Rh₃Co₂ (C2/m)
functional: r²SCAN
magnetic moment per atom: 1.24 μ_B/atom

VK₃Cl₆ (P2₁/c)
functional: r2SCAN+U+rVV10
effective density of states in the valence band at 300 K: 6.4e+20 cm^-3
ΔE to next VB (same spin): 0.00 eV
magnitude of the VBM offset between spin channels: 0.96 eV

AgMg₁₁Y (C2/m)
functional: r²SCAN
yttrium 4d occupation number per atom: 2.7
yttrium 4d band centre (filled states only, Fermi level at zero): -1.10 eV
silver 4d occupation number per atom: 9.9
silver 4d band centre (filled states only, Fermi level at zero): -5.31 eV

ZnAuMg₃ (Imma)
functional: r²SCAN
CIELAB lightness: 88
color coordinate a*: -1
CIELAB b*: -1
CIELAB chroma C*: 2

AgZr₂Sc (Cm)
functional: r²SCAN
avg. Bader vol. (Sc): 13.6 Å³
avg. Bader vol. (Zr): 23.4 Å³
avg. Bader vol. (Ag): 26.3 Å³

Cr2ReO6 (P42/mnm)
functional: r2SCAN+U shifted to the HSE06 gap
refractive index in the long-wavelength limit: 2.74
high-frequency dielectric constant ε∞: 7.51
589 nm refractive index: 3.04
Δn (long-wavelength limit): 0.114
589 nm birefringence: 0.214
lowest photon energy with direct absorption coefficient α_dir ≥ 1 μm⁻¹: 1.86 eV

CeInCl4 (C2/c)
functional: r2SCAN+U
average volume per atom: 33.2 Å3/atom

NaSbSe2 (C2/c)
functional: r2SCAN+rVV10
energy above the hull (EAH): 0.0 meV/atom
cohesive energy: 3.08 eV atom⁻¹
ρ: 4.76 g/cc
formation energy E_f calculated with spin–orbit coupling (SOC): -0.746 eV atom⁻¹
experiment: NaSbSe2 (β, NaCl type, high-temperature modification, Fm-3m): density 4.68 g/cm³ (directly measured, not X-ray density)